Simulation summary

Formula	Symmetry	Case	Method	Remark	Result
ordered Mg0.5Cd0.5Cl2	#12	sheet, 3-layer stack	PBE+D3(BJ)	-	ionization energy 7.87 eV
Al2InN3 (aluminum indium nitride)	#36	neutral In vacancy (V_{In}), 48-atom simulation cell	r2SCAN+D3(BJ)	-	theoretical widest gap near the Fermi level 1.275 eV; theoretical gap between filled and empty levels 0.295 eV
Cd3 S3 Se2 Zn2	#160	-	PET-OMAD-S (machine-learned potential)	-	elastic constant C44 17.29 GPa; Poisson's ratio (Hill average) 0.348; longitudinal speed of sound in a polycrystal 4.178 km/s; transverse speed of sound in a polycrystal 2.019 km/s; elastic Debye temperature 235.0 K
NbSe4	P4/mcc	-	DFT (PBE)	-	energy of formation -0.54 eV/atom
ordered Sn0.5Si0.5O2	#113	neutral Sn vacancy (V_{Sn}), 24-atom simulation cell	r2SCAN meta-GGA	-	net spin moment of the cell 4 μB; largest spin moment on one atom 0.498 μB
TiS2 (titanium sulfide)	#164	sheet, 2-layer stack	DFT-LDA	-	work function 5.94 eV
In2GaAl3P6 (indium gallium aluminum phosphide)	#8	-	PW91	doubtful	mean electron mass 0.34 m_e
In2Ga2AlAs5 (indium gallium aluminum arsenide)	#160	(11-20) facet, t_film = 8.4 Å	DFT-LDA	-	electron affinity 4.12 eV
TiTaC2 (titanium tantalum carbide)	#166	-	r2SCAN meta-GGA	-	density of states within about 0.4 eV of the Fermi level 0.264 states/eV per atom
(010) Bi1 Sb1 Se1 Te2 surface	#8	t_film = 8.5 Å	DFT (PBE)	doubtful: it includes the strain energy of another functional's geometry	surface energy 0.34 J/m2
Cl6 Cs2 Ge1	-	(111) film, ca. 11 Å thick, outermost cesium exchanged for lithium	DFT (PBE)	-	ionization energy 7.71 eV
CrFe2Al	Fm-3m	(110) surface, 7.9 Å film	DFT (PBEsol)	doubtful	work function 4.98 eV